TM run on Zr₄CaSr₃O₁₂ (P4̄2m, no. 111) (remark: doubtful: the cell and its end members may not have kept one structure) finished: formation energy referenced to the I4/mcm phases of SrZrO₃ and CaZrO₃ = 2.578 meV/atom